First-principles data

A neutral Ga-on-Se antisite in Ga4SeS3 (space group P3m1) (32-atom cell, from the pure elements) was studied in PET-OMat-S+D3(BJ) (machine-learned potential), where its formation energy equals 2.9 eV.